Calculated properties

r²SCAN+U run on Ag7V16O40 in Cm, monoclinic finished: first-neighbor distance r(V–O) = 1.62 angstrom, first-neighbor distance r(Ag–O) = 2.25 angstrom